* α-GaN, complex of a Li atom occupying a Ga lattice site and a Si atom occupying a Ga lattice site, charge 0, spin 1/2, about Cs symmetry, nucleus: N with 4 Ga at 1.95 to 1.96 Å, 2.99 Å from the atom with the most spin, mean of 2 alike: r2SCAN on HSE06 geometries ¹⁴N NQCC 0.24 MHz, spin-up minus spin-down electron count in the atom's Voronoi cell 0.049 electrons
* wurtzite AlN, complex of a B atom occupying an Al lattice site and interstitial N, charge +1, spin 1, about Cs symmetry, nucleus: N with 1 N at 1.27 Å and 2 Al at 1.89 Å, part of the defect, 1.27 Å from the atom with the most spin: r2SCAN on HSE06 geometries (remark: the ground state is unsure) ¹⁴N NQCC -1.91 MHz, spin-up minus spin-down electron count in the atom's Voronoi cell 0.724 electrons
* beta-N4Si3, complex of a Mg atom occupying a Si lattice site and a P atom occupying a Si lattice site, charge 0, spin 1/2, about C1 symmetry, nucleus: N with 1 P at 1.69 Å and 2 Si at 1.78 Å, 2.9 Å from the atom with the most spin: r2SCAN on HSE06 geometries ¹⁴N NQCC -2.63 MHz, spin-up minus spin-down electron count in the atom's Voronoi cell 0.045 electrons
* HfO2 [Pca2_1], complex of an Al atom occupying a Hf lattice site and a N atom occupying an O lattice site, charge +3, spin 1/2, on the O site with 3 Hf at a mean 2.10 Å, about C1 symmetry, nucleus: N with 2 O at 1.32 to 1.35 Å and 1 Al at 1.95 Å, part of the defect and with the most spin: r2SCAN on HSE06 geometries (remark: the electron may be partly the host's own) ¹⁴N NQCC 4.87 MHz, spin-up minus spin-down electron count in the atom's Voronoi cell 0.566 electrons
* h-BN, complex of an Al atom occupying a B lattice site and the N vacancy, at the measured lattice, charge 0, spin 1/2, about C2 symmetry, nucleus: N with 2 B at 1.41 to 1.43 Å and 1 Al at 1.79 Å, 2.9 Å from the atom with the most spin, mean of 2 alike: r2SCAN on HSE06 geometries ¹⁴N NQCC -1.41 MHz, spin-up minus spin-down electron count in the atom's Voronoi cell 0.009 electrons
* monoclinic O2Zr [P2_1/c], complex of a N atom occupying an O lattice site and a N atom occupying an O lattice site, charge -1, spin 1/2, on the O site with 4 Zr at a mean 2.21 Å and the O site with 4 Zr at a mean 2.21 Å, about Ci symmetry, nucleus: N with 4 Zr at 2.12 to 2.27 Å, part of the defect and with the most spin, mean of 2 alike: r2SCAN on HSE06 geometries (remark: this charge is never the stable one) ¹⁴N NQCC 3.52 MHz, spin-up minus spin-down electron count in the atom's Voronoi cell 0.415 electrons
* Si2N2O [Cmc21], vanadium (V, which isn't a vacancy) on Si's site, charge -1, spin 1, about C1 symmetry, nucleus: N with 2 Si at 1.67 Å and 1 V at 1.95 Å, 1.95 Å from the atom with the most spin: DD-PBE0 on HSE06 geometries (remark: the sign means little, as η is near 1) ¹⁴N NQCC -1.29 MHz
* zircon (O4SiZr), complex of a N atom occupying an O lattice site and an Y atom occupying a Zr lattice site, charge 0, spin 1, about Cs symmetry, nucleus: N with 1 Si at 1.78 Å, 1 Zr at 2.26 Å and 1 Y at 2.69 Å, part of the defect and with the most spin: r2SCAN on HSE06 geometries ¹⁴N NQCC -5.12 MHz, spin-up minus spin-down electron count in the atom's Voronoi cell 1.638 electrons
* bixbyite In2O3 [Ia-3], complex of a N atom occupying an O lattice site and the In vacancy, charge 0, spin 1, on the In site with 6 O at a mean 2.19 Å, about C1 symmetry, nucleus: N with 1 O at 1.24 Å and 2 In at 2.50 to 2.54 Å, part of the defect and with the most spin: r2SCAN on HSE06 geometries ¹⁴N NQCC 1.91 MHz, spin-up minus spin-down electron count in the atom's Voronoi cell 1.187 electrons
* anatase O2Ti, complex of a N atom occupying an O lattice site and a N atom occupying an O lattice site, charge -1, spin 1/2, about C1 symmetry, nucleus: N with 3 Ti at 1.87 to 1.92 Å, part of the defect, 2.7 Å from the atom with the most spin: r2SCAN on HSE06 geometries (remark: this charge is never the stable one) ¹⁴N NQCC 1.93 MHz, spin-up minus spin-down electron count in the atom's Voronoi cell 0.124 electrons
* rutile O2Sn [P4_2/mnm], complex of a N atom occupying an O lattice site and a Sb atom occupying a Sn lattice site, charge +1, spin 1/2, about Cs symmetry, nucleus: N with 1 Sb at 2.07 Å and 2 Sn at 2.14 Å, part of the defect and with the most spin: r2SCAN on HSE06 geometries ¹⁴N NQCC 3.86 MHz, spin-up minus spin-down electron count in the atom's Voronoi cell 0.910 electrons